DFT results

According to DFT-HSE06, Au2CuO4P [P1] has a computed bandgap of 0.99 eV.
According to HISS, Co3Zn4 [R-3m] (remark: doubtful: the cells may differ in a second way, such as a distortion that only some of them made, so their differences needn't come from the stated change) has a V/N of 13.6 A^3/atom.
According to PBEsol+DMFT, Cr5CsSe8 [C2/m] (at a pressure of 2 GPa) has a largest screened d-shell local moment in the paramagnetic phase of 3.181 Bohr magnetons and a largest equal-time local magnetic moment of any d shell of 3.395 Bohr magnetons.
According to DFT-HSE06, chalcopyrite ZnGeP2 [I-42d] (-1% biaxial strain in the (110) plane) has a computed minimum direct band gap of 1.964 eV, a hole effective mass mh* harmonically averaged over directions of 0.248 m_0, an energy relative to the unstrained structure of 2.302 meV/atom and an average in-plane normal stress (+ tensile, − compressive) of -1.871 GPa. Measurements on unstrained ZnGeP2 (I-42d) find a hole mass of 0.5 m_e (260 to 430 K, transport). Measurements on unstrained ZnGeP2 (chalcopyrite, I-42d) find a smallest direct gap of 2.37 eV (300 K, A transition, pseudodirect material).